{"formula": "α-cristobalite SiO2(101) with 4.9 single silanols per nm²", "case": "band of the Si-O stretch of OH bonded to Hf and Si (one mode per cell) at the reacting site before the step O-HfCl3* + NH3 → O-HfCl2(NH2)* + HCl (earlier: HfCl4 binds at O-H and loses Cl as HCl), 1.6 nm² cell", "xc": "DFT (PBEsol)", "remark": "such values missed their lab check in r2SCAN+rVV10; less sure, as it couples to atoms that were held", "harmonic frequency [cm^-1]": 809}